| Compound | Space group | Case | Functional | Remark | Result |
|---|---|---|---|---|---|
| monoclinic Rb11SrK4Zn8Ge8 | Cm | - | HSE06 | doubtful | calculated widest band gap in the vicinity of the Fermi level 0.425 eV |
| monoclinic CaMg11Pd | C2/m | Cd at the Mg position (Cd_Mg) (next to 10 Mg), x_Cd = 9.09% | PBEsol | - | average DOS within approximately ±0.4 eV of the Fermi level 0.461 states/eV per atom |
| orthorhombic IrGaGe2 | Cmcm | (110) slab, slab thickness = 7.1 Å | r²SCAN | - | E_vac − E_F 4.49 eV |
| triclinic Mg2CuAs2O8 | P-1 | (001) slab, slab thickness = 12.4 Å | r²SCAN | - | max. atomic spin moment m_s 0.694 μB |
| tetragonal MoIr3Al2 | P4/mmm | (101) slab, slab thickness = 13.8 Å | r2SCAN+SOC | - | average DOS within approximately ±0.2 eV of the Fermi level 0.355 states/eV per atom |
| tetragonal NbRu3Ge2 | P4/mmm | - | r²SCAN | - | unit-cell parameter a 3.005 angstrom; c 9.492 angstrom; theoretical density 10.49 g/cm3; mean NN distance 2.608 angstrom; minimum atomic pair distance r_min 2.563 angstrom |
| orthorhombic VAlF5 | Immm | (001) slab, slab thickness = 7.6 Å | PBEsol | - | max. atomic spin moment m_s 2.287 μB |
| tetragonal TiMoC | I4_1md | vanadium at the Mo position, 1/10 substitution | PBEsol | - | average DOS within approximately ±0.4 eV of the Fermi level 0.645 states/eV per atom |
| tetragonal TaAsO5 | P4/n | (100) slab, slab thickness = 13.3 Å | r2SCAN+D3(BJ) | - | conduction band minimum below the vacuum level 5.07 eV |
| orthorhombic YZr3N4 | Cmmm | neutral Zr vacancy (V_Zr) (site 1 of 2), calculated in a cell of 32 atoms | HISS | - | average DOS within approximately ±0.4 eV of the Fermi level 0.187 states/eV per atom |
| tetragonal Ba2SrMg | P4mm | neutral Ba vacancy (V_Ba) (12-fold site), calculated in a cell of 32 atoms | N12-SX | - | average DOS within approximately ±0.4 eV of the Fermi level 1.109 states/eV per atom |
| monoclinic ordered InCl0.6I0.4 | C2/m | - | PBEsol | doubtful: it relaxed to a cell whose proportions differ from the given one's by over 8% | electron band mass 0.23 m_0 |